When LiAgNiTe2 [C2/m] is calculated with DFT (PBEsol), the ρ is 5.871 g/cc, the mean nearest-neighbor separation is 2.639 angstrom, the a is 8.028 angstrom, the lattice parameter b is 6.846 angstrom, the c lattice constant is 5.284 angstrom and the conventional unit-cell parameter β is 123.4 degrees.